Computed values

According to r2SCAN+U, VScSbO6 (C2/c, #15) (calculated at 600 K) has a phononic part of the thermal conductivity of 3.2 W/m-K, a lattice thermal conductivity without isotope scattering of 3.2 W/m-K, a phonon thermal conductivity for a grain size of 100 nm of 2.7 W/m-K, a lattice thermal diffusivity αL of 0.96 mm²/s, a constant-volume heat capacity of 3.37 MJ/(m³ K) and a heat-capacity-weighted mean anharmonic linewidth relative to frequency (%) of 4.6.
According to r²SCAN, Zn2Ge3O8 (C2/m, #12) (calculated at 600 K) has a median MFP of heat-carrying phonons of 27 nm, a median velocity of the phonons responsible for heat conduction of 4.0 km s⁻¹ and a median heat-carrier lifetime of 5.5 ps.